First-principles data

When a nanosheet of FeSr2O3Br in P4/nmm (number of layers: 2) is calculated with PBEsol+DMFT, the maximum long-time d-shell magnetic moment in the paramagnetic phase is 4.654 Bohr magnetons and the max. instantaneous d moment is 4.686 Bohr magnetons.
When CoRuSrAs2 in I-4m2 is calculated with PBEsol+DMFT, the maximum long-time d-shell magnetic moment in the paramagnetic phase is 0.115 Bohr magnetons and the max. instantaneous d moment is 1.466 Bohr magnetons.
When CoInSb in F-43m is calculated with PBEsol+DMFT, the maximum long-time d-shell magnetic moment in the paramagnetic phase is 0.185 Bohr magnetons and the max. instantaneous d moment is 1.347 Bohr magnetons.
When the (100) surface of Mn2BaPAs in I4mm (d_slab = 7.6 Å) is calculated with PBEsol+DMFT, the maximum long-time d-shell magnetic moment in the paramagnetic phase is 3.103 Bohr magnetons and the max. instantaneous d moment is 3.333 Bohr magnetons.
When rhombohedral NiLaO3 is calculated with PBEsol+DMFT, the maximum long-time d-shell magnetic moment in the paramagnetic phase is 0.574 Bohr magnetons and the max. instantaneous d moment is 1.355 Bohr magnetons.
We ran PBEsol+DMFT on a Ni-for-In substitution in wolframite indium niobate (1 of 4 replaced) and found that its maximum long-time d-shell magnetic moment in the paramagnetic phase is 2.749 Bohr magnetons and its max. instantaneous d moment is 2.791 Bohr magnetons.
We ran PBEsol+DMFT on Ni2La2GeAs in P-6m2 and found that its maximum long-time d-shell magnetic moment in the paramagnetic phase is 0.091 Bohr magnetons and its max. instantaneous d moment is 1.019 Bohr magnetons.
We ran PBEsol+DMFT on a Ti-for-Hf substitution in HfCrCN in P4/mmm (1 of 8 replaced) and found that its maximum long-time d-shell magnetic moment in the paramagnetic phase is 2.742 Bohr magnetons and its max. instantaneous d moment is 3.045 Bohr magnetons.
When the (111) surface of SnRh3 in Pm-3m (d_slab = 6.8 Å) is calculated with PBEsol+DMFT, the maximum long-time d-shell magnetic moment in the paramagnetic phase is 0.134 Bohr magnetons, the max. instantaneous d moment is 1.248 Bohr magnetons and the quasiparticle mass renormalisation is 1.222.
When B substituting for C in MnC4N6 in P42/mnm (6.25% B) is calculated with PBEsol+DMFT (remark: not the ground state), the maximum long-time d-shell magnetic moment in the paramagnetic phase is 4.788 Bohr magnetons and the max. instantaneous d moment is 4.809 Bohr magnetons.
We ran PBEsol+DMFT on MnBaAs2O8 in C2/m (remark: not the ground state) and found that its maximum long-time d-shell magnetic moment in the paramagnetic phase is 2.953 Bohr magnetons and its max. instantaneous d moment is 3.148 Bohr magnetons.
We ran PBEsol+DMFT on CuRuCa2O6 in R3 and found that its maximum long-time d-shell magnetic moment in the paramagnetic phase is 1.398 Bohr magnetons, its max. instantaneous d moment is 2.128 Bohr magnetons and its quasiparticle mass renormalisation is 2.609.
When a nanosheet of titanium monotelluride in P4/nmm (number of layers: 2) is calculated with PBEsol+DMFT, the maximum long-time d-shell magnetic moment in the paramagnetic phase is 0.201 Bohr magnetons, the max. instantaneous d moment is 1.652 Bohr magnetons and the quasiparticle mass renormalisation is 1.236.
We ran PBEsol+DMFT on Fe substituting for V in wolframite-type InVO4 in P2/c (1 in 4) and found that its maximum long-time d-shell magnetic moment in the paramagnetic phase is 2.825 Bohr magnetons and its max. instantaneous d moment is 3.096 Bohr magnetons.
When Mn2MgP2O8F2 in P1 is calculated with PBEsol+DMFT, the maximum long-time d-shell magnetic moment in the paramagnetic phase is 3.929 Bohr magnetons and the max. instantaneous d moment is 4.001 Bohr magnetons.
When Fe-langasite Fe3Sr3Si2SbO14 is calculated with PBEsol+DMFT (remark: not the ground state), the maximum long-time d-shell magnetic moment in the paramagnetic phase is 4.698 Bohr magnetons and the max. instantaneous d moment is 4.726 Bohr magnetons.